Calculated properties

[HISS] H interstitial in an amorphous In-Sn mixed oxide (In:Sn = 5:1 by moles of metal), EF = E_CBM, μ = ½E(H2) (remark: a learned potential made the glass; the activation energy is too high, to judge by measurements on In-Ga-Zn oxides): standard deviation over samples of the lowest formation energy plus long-range migration barrier, charge +1 = 0.11 eV